| Formula | System | Theory | Remark | Core-level Te 3d5/2 binding energy (from the vacuum level, calibrated to one measured line) [eV] |
|---|---|---|---|---|
| gaseous bis(trimethylsilyl)tellurium (Te(SiMe3)2) | Te atom (bonded to 2 Si), isolated, in vacuum | PBEsol ΔSCF on r²SCAN+rVV10 geometries | its lab check passed, but lacked some of these elements; its calibration, in a metal, may not carry over | 578.29 |